First-principles data

| Formula | Space group | Method | Energy of formation [eV per atom] |
|---|---|---|---|
| Cu2HgO4 | I41/amd | r²SCAN+U | -0.50 |
| HgNbHS2 | P-6m2 | r²SCAN+rVV10 | -0.78 |
| Mg3Cu2H | I4/mmm | r²SCAN | -0.04 |
| TlSn2PTe2 | P-3m1 | r²SCAN+rVV10 | -0.18 |
| LiAl3V2S8 | Imm2 | r²SCAN | -1.28 |
| Rb4SnO4 | P-421c | r²SCAN | -1.59 |
| Si7As5 | P2/m | r²SCAN | -0.08 |
| ZnSi2B12 | Pnma | r²SCAN | -0.03 |